Calculated properties

[r2SCAN] hexagonal TaN (P-6m2), Be solute, rich limits from the elemental reference phases or the onset of spontaneous vacancy formation, neglecting secondary compound phases (remark: this method missed its lab check; may not be converged with the cell's size; this route is in doubt): activation energy for N-vacancy-mediated diffusion at equilibrium under Ta-rich conditions, referenced to the most stable site = 6.25 eV, activation energy for N-vacancy-mediated diffusion at equilibrium under N-rich conditions, referenced to the most stable site = 13.78 eV